Within r2SCAN on HSE06 geometries, a Ni atom occupying a Si lattice site in 4H-SiC (P6₃mc) (4H polytype, charge -1, spin 3/2, on the hexagonal site of Si, about C3v symmetry, nucleus: C with 3 Si at 1.84 to 1.85 Å and 1 Ni at 1.99 Å, 1.99 Å from the atom with the most spin) is found to have an atomic spin population (Voronoi partitioning) of 0.204 electrons.
A free-standing [0001] nanowire (d = 0.58 nm) of Co (P6₃/mmc) (temperature 300 K, axial current flow, 10 atoms in the 1D unit cell) was studied in RPBE on rescaled PBEsol geometries (remark: not checked against measurements; a lower magnetic state may have been missed), where its ballistic conductance for a Fermi level shift of -0.2 eV equals 4.82 G₀, its ballistic conductance for a Fermi level shift of -0.1 eV equals 5.12 G₀, its ballistic conductance for a Fermi level shift of +0.1 eV equals 5.30 G₀ and its ballistic conductance for a Fermi level shift of +0.2 eV equals 6.12 G₀.
Within r2SCAN meta-GGA, an In atom (neighbours O at 2.04, 2.08, 2.15, 2.19 and 2.38 Å; nearest metal Ga at 3.11 Å; 4.35 Å from the defect) at an O vacancy (charge +1; the missing O was bonded to 1 In and 2 Ga; nearest metals Ga at 1.8 Å, Ga at 1.9 Å, In at 2.2 Å, Ga at 3.0 Å and Ga at 3.2 Å) in amorphous In-Ga-Zn oxide (In:Ga:Zn = 1:4:1) (remark: not checked against measurements; a learned potential made the glass; this method's Ga and In couplings were 30 to 70% too small in two measured radicals; the isotropic part lacks core polarization; this form is never the stable one in HSE06) is found to have a ¹¹⁵In Fermi contact hyperfine coupling of 71.6 MHz, a principal ¹¹⁵In hyperfine coupling constant of least magnitude of 70.5 MHz, a ¹¹⁵In A-tensor principal value (middle by absolute value) of 71.2 MHz and a principal ¹¹⁵In hyperfine coupling constant of greatest magnitude of 73.2 MHz.
Within RPBE//r2SCAN+rVV10, the ligand transfer F* + GeCl4 → Cl* + GeFCl3, which hands Cl to a top Ga atom (originally bonded to 3 F and 2 O) on fluorine-passivated β-Ga₂O₃(010) with 11.6 fluorine atoms per nm² (in-plane supercell area: 1.37 nm2) (remark: not checked against measurements; the surface is metastable, as it has a lower form) is found to have an adsorption energy of the unreacted molecule (negative = exothermic) of 0.56 eV and a ΔE_rxn (separated reactants → adsorbed products, before desorption) of 0.62 eV.